Calculated properties

We ran PBEsol on AlGaP2 (P-4m2) (-0.75% uniaxial strain along [110]) (remark: without LO-TO splitting) and found that its ω_max(Γ) is 435 cm⁻¹.

When ordered Mg₀.₅Cd₀.₅Te (R3m) is calculated with LDA, the theoretical electronic band gap is 1.00 eV.